{"compound": "BaPbHf2O6", "space_group": "Pmm2", "method": "PBEsol+U", "remark": "doubtful", "hole conductivity effective mass (directional harmonic mean) [mₑ]": 1.560}
{"compound": "ordered Hf0.25Zr0.75O2", "space_group": "C2/c", "method": "PBE", "V/N [Å³ per atom]": 11}
{"compound": "Hg6SeTe5", "space_group": "P-3m1", "method": "PBEsol", "electronic density of states near the Fermi level (within about 0.4 eV) [states/eV per atom]": 0.460}
{"compound": "potassium hexachlorostannate", "space_group": "Fm-3m", "system": "-1.2% uniaxial strain along [110]", "method": "LDA", "calculated density [g/cm³]": 3.069, "mean nearest-neighbour (NN) spacing [Å]": 2.624, "shortest Cl–neighbor distance in the first coordination shell [Å]": 2.412, "largest Cl–ligand distance in the first coordination shell [Å]": 2.418, "mean lateral strain ε_lat [%]": 0.345, "expt.": "unstrained K2SnCl6 (Fm-3m): density 2.7 g/cm³ (specific gravity)"}
{"compound": "hexagonal WO3", "space_group": "P6/mmm", "system": "+1.6% uniaxial strain along [0001]", "method": "PET-OMAD-S (machine-learned potential)", "energy relative to the unstrained structure [meV atom⁻¹]": 6.360, "tension-positive uniaxial stress [GPa]": 8.270}
{"compound": "Ru2Rh", "space_group": "C2/c", "system": "-1.2% uniaxial strain along [001]", "method": "LDA", "V/N [Å³ per atom]": 13}
{"compound": "WNbS3Se", "space_group": "P3m1", "method": "r²SCAN+D3(BJ)-ATM", "E_f [eV/atom]": -1.0}
{"compound": "hexagonal Rb3Sb", "space_group": "P63/mmc", "system": "-3% uniaxial strain along [1-100]", "method": "PBEsol", "mean lateral strain ε_lat [%]": 0.880}